The (110) facet of L21 Fe$_2$MnSi was studied in r²SCAN, where its specific surface energy equals 2.3 J m⁻².
Within r²SCAN, the (107) facet of Ti$_3$Pd$_2$ (I4/mmm) is found to have a specific surface energy of 1.9 J m⁻².
The (110) facet of Mn$_5$Co$_6$Al (Cmmm) was studied in r²SCAN, where its specific surface energy equals 2.4 J m⁻².
Within r²SCAN, the (102) facet of TaCu$_3$ (P4/mmm) is found to have a specific surface energy of 2.0 J m⁻².
Within r²SCAN, the (211) facet of Pr$_{12}$Ni$_6$Tl (Im$\bar{3}$) (without spin polarization) is found to have a specific surface energy of 1.0 J m⁻².
Within r2SCAN+rVV10, the (001) facet of Pb$_2$Ti$_4$O$_9$F$_2$ (C2/m) is found to have a specific surface energy of 0.8 J m⁻².
The (103) facet of Y$_3$ZnIn$_2$ (P4/mmm) was studied in PBEsol, where its specific surface energy equals 1.1 J m⁻².
The (10$\bar{1}$1) facet of PdAu (R$\bar{3}$m) was studied in r²SCAN, where its specific surface energy equals 1.5 J m⁻².
Within r²SCAN, the (001) surface of Cu2MnSiTe4 (I-42m) (remark: may be polar) is found to have a specific surface energy of 0.5 J m⁻².
Within r2SCAN+rVV10, the (110) facet of Heusler Co$_2$NbAl is found to have a specific surface energy of 2.9 J m⁻².
Within r²SCAN, the (110) facet of Nb$_3$Cr$_3$C (Fd$\bar{3}$m) (without spin polarization) is found to have a specific surface energy of 3.1 J m⁻².
Within r²SCAN, the (111) facet of LiPtZn$_3$ (P2$_1$3) is found to have a specific surface energy of 1.0 J m⁻².
Within r2SCAN+rVV10, the (110) surface of zinc-blende CdTe (F-43m) is found to have a specific surface energy of 0.4 J m⁻².
The (100) facet of Bi$_2$SeS$_2$ (Pnma) was studied in r2SCAN+rVV10, where its specific surface energy equals 0.3 J m⁻².
Within r²SCAN, the (110) surface of SrCaMnO4 (I4mm) is found to have a specific surface energy of 1.1 J m⁻².
Within r²SCAN, the (113) facet of Mn$_2$Fe$_5$Al (P4/mmm) is found to have a specific surface energy of 2.4 J m⁻².